r2SCAN+rVV10 and r2SCAN run on Al5AuTe8 (P-42m) (remark: signs depend on the cell's orientation) finished: d14 = -3.3 pC/N, d36 = -4.3 pC/N